First-principles data

CaLaGaPb in Amm2 by PBEsol -> lowest zone-center optical phonon frequency (negative if imaginary) 67.56 cm^-1